First-principles data

Crystal & Symmetry & System & Theory & Remark & Result \\
\hline
4H-CSi & P6$_3$mc, no. 186 & carbon–silicon divacancy (VC–VSi), 4H polytype, charge 0, spin 1, on the hexagonal site of Si and the quasi-cubic site of C, about Cs symmetry, nucleus: Si with 4 C at 1.83 to 1.91 Å, 1.83 Å from the atom with the most spin, mean of 2 alike, the 3rd highest in isotropic coupling's size of 3 such & DD-PBE0 on HSE06 geometries & the ground state is unsure & Voronoi spin population of the atom 0.012 electrons \\
short-circuited Pt(111)/wurtzite Al$_{0.67}$Sc$_{0.33}$N(0001)/Pt(111) capacitor & - & 10 cation planes thick, ordered alloy with zigzag chains of the rarer cation, fcc Pt strained to fit the film, abrupt single-domain model, at the interface that the polarization points away from & r²SCAN+rVV10 & not checked against measurements & areal density of N(film)–Pt(electrode) contacts 10.9 per nm²; minimum d(N–Pt) across the interface (film N, electrode Pt) 2.09 Å; average N–Pt contact length (N in the film, Pt in the electrode) 2.12 Å; areal density of Sc(film)–Pt(electrode) contacts 14.5 per nm²; minimum d(Sc–Pt) across the interface (film Sc, electrode Pt) 2.66 Å; average Sc–Pt contact length (Sc in the film, Pt in the electrode) 3.32 Å \\
clean (110) surface of molybdenum in comparison with amorphous SiO$_2$ bearing 4.1 OH per square nanometer & - & initial uptake of MoOCl4 after the inhibitor bis(dimethylamino)dimethylsilane (100 Pa; a full layer wherever it stays), precursor partial pressure 10 Pa & transition-state theory on r²SCAN+rVV10 (no better than guessing on published processes) & this method missed its lab check on sticking probabilities; first steps on ideal surfaces, not a film's selectivity; one patch of a glass that a learned potential made; the slab has a lower form; this approach missed its lab check on selectivity; uptake on Mo(110) is rough & log10 of the uptake selectivity for Mo(110) over SiO$_2$ (ratio of rates) at 250 °C 7.6 \\
a-In–Ga–Zn–O with cation ratio In:Ga:Zn = 4:2:3 & - & 13 non-hydroxyl O atoms (those within 4 Å of the defect) at interstitial H (charge -1; as a hydroxyl; nearest metals Zn at 2.7 Å, Ga at 2.7 Å, Zn at 2.7 Å, In at 2.8 Å and In at 3.0 Å) & r²SCAN & not checked against measurements; a learned potential made the glass; metals trap two of the electrons, and in HSE06 such forms are almost never as stable as charge +1; includes a lasting rearrangement of the glass; without the cell's charged background, about 0.2 eV higher per unit of positive charge & mean O 1s ΔBE (initial state, same atoms, defective minus defect-free) -0.04 eV \\
cubic SiC (3C, F-43m) with 3.12% of the silicon atoms replaced by arsenic (1.5×10²¹ cm⁻³) & - & periodically doped with neutral impurities, r2SCAN cell parameters from before doping, excluding SOC & r²SCAN & not checked against measurements & number of free electrons donated by each dopant atom 1 \\
Fe at the Σ9 symmetric tilt boundary with GB plane (114) and tilt axis [1$\bar{1}$0] in bcc Mo & - & substitutional at a Mo site 1.3 Å from the GB plane, one solute per 0.84 nm² & r²SCAN & this method missed its lab check & impurity segregation energy with respect to the substitutional position in bulk Mo (negative = attractive) -0.30 eV \\
fluorinated β-Ga$_2$O$_3$(010), θ(F) = 11.6 nm⁻² & - & reaction GaBr3* → Ga vacancy + GaBr3(g) at a top Ga atom (originally bonded to 3 F and 2 O), cell area 1.37 nm² & RPBE//r²SCAN+rVV10 & not checked against measurements; a state may be metastable; the surface is metastable, as it has a lower form & desorption energy of the etching product 1.40 eV \\
HfO2 on In-terminated InAs(001) & - & In atom (bonded to 1 H at 1.76 Å, 1 O at 2.24 Å and 2 As at 2.57 to 2.63 Å; 1.0 Å into the InAs from the interface) in a stack & HSE & one small model of the interface & In IAO charge (ground state) 0.50 e \\
a-InGaZnO$_4$ cooled at a rate of 3 × 10¹² K/s & - & Ga atom (bonded to 4 O; 3.47 Å from the defect) at interstitial H (charge -1; as H on metal; nearest metals Zn at 1.7 Å, Zn at 1.9 Å, In at 2.2 Å, Ga at 2.7 Å and Ga at 3.1 Å) & HSE06 on r²SCAN geometries & such values missed their lab check; a learned potential made the glass; usually not the lowest form at this charge; includes a lasting rearrangement of the glass; the sign means little, as η is near 1 & ⁷¹Ga QCC (C_Q) -17.5 MHz \\
bare Ru(0001) vs. monoclinic ZrO$_2$($\bar{1}$11) hydroxylated to 4.5 nm⁻² bridging OH & - & initial uptake of bis(ethylcyclopentadienyl)ruthenium after the inhibitor bis(dimethylamino)dimethylsilane (100 Pa; a full layer wherever it stays), precursor partial pressure 10 Pa & transition-state theory on rev-vdW-DF2//r²SCAN+rVV10 (no better than guessing on published processes) & this method missed its lab check on sticking probabilities; first steps on ideal surfaces, not a film's selectivity; this approach missed its lab check on selectivity; uptake on Ru(0001) is rough; uptake on ZrO2 may be too low & log10 of the uptake selectivity for Ru(0001) over ZrO$_2$ (ratio of rates) at 150 °C 62.2 \\
Si(100)-(2×1), with one H on each dimer atom versus amorphous SiO2 with 4.1 OH per nm² & - & initial uptake of HfCl4 with no inhibitor, precursor at 10 Pa & transition-state theory on optB88-vdW//r²SCAN+rVV10 (no better than guessing on published processes) & r2SCAN+rVV10 missed its lab check on sticking probabilities; first steps on ideal surfaces, not a film's selectivity; one patch of a glass that a learned potential made; the limits are for a further step that takes 1 s or no time; the slab has a lower form; this approach missed its lab check on selectivity & lower limit of the log10 uptake rate ratio (H-terminated Si/SiO$_2$) at 150 °C -18.9; lower limit of the log10 uptake rate ratio (H-terminated Si/SiO$_2$) at 250 °C -16.1; lower limit of the log10 uptake rate ratio (H-terminated Si/SiO$_2$) at 350 °C -14.2; log₁₀ of the H-terminated Si to SiO$_2$ uptake-rate ratio at 150 °C (upper limit) -12.3; log₁₀ of the H-terminated Si to SiO$_2$ uptake-rate ratio at 250 °C (upper limit) -10.8; log₁₀ of the H-terminated Si to SiO$_2$ uptake-rate ratio at 350 °C (upper limit) -9.7 \\
AsGa & F$\bar{4}$3m, no. 216 & shifted (110) APB, translated along the interface relative to the ideal geometry & HSE06 on r²SCAN geometries & not checked against measurements & fault energy per unit area 688 mJ/m² \\
wurtzite Al0.67Sc0.33N with In on 16.7% of the cation sites & - & stress-free, one quasi-random Al24Sc16In8N48 cell & r²SCAN & the same calculation in r2SCAN+rVV10 missed its lab check & piezoelectric coupling coefficient k$_t$^2 16.0 % \\
substitutional fluorine impurity (F_O) in an amorphous oxide of In and Ga in the atomic ratio 2:1 & - & O site, d(Ga–O) = 1.85, 1.87 Å and d(In–O) = 2.30 Å in the defect-free cell & HSE & a learned potential made the glass; not checked against measurements; one site in one model; may include the glass's own relaxation & (-/+) defect level below the bottom of the conduction band -1.27 eV \\
short-circuited ZrN(111)/HfO$_2$(001)/ZrN(111) capacitor with a polar Pca2_1 film and Zr-terminated electrodes & - & abrupt-interface monodomain model, film of 8 cation planes numbered in the direction P points, ZrN (rock salt) epitaxially strained to the film, P vs. cubic fluorite & r²SCAN+rVV10 & not checked against measurements; the electrode is strained by up to 6.9% & local density of states at the Fermi energy in cation plane 1 0.27 per eV per cation; local density of states at the Fermi energy in cation plane 2 0.021 per eV per cation; local density of states at the Fermi energy in cation plane 3 0.0012 per eV per cation; local density of states at the Fermi energy in cation plane 4 0.00021 per eV per cation; local density of states at the Fermi energy in cation plane 5 0.00070 per eV per cation; local density of states at the Fermi energy in cation plane 6 0.0080 per eV per cation \\
H-loss channel forming WF$_3$⁻ in DEA to gaseous WHF$_3$ & - & - & ωB97M-V//ωB97X-D3(BJ) & not checked against measurements & thermodynamic threshold (T = 0 K) 1.65 eV \\